crystal, symmetry, method, electrical resistivity at 300 K [μΩ·cm]
titanium gallium nitride Ti2GaN, #160, r2SCAN meta-GGA, 23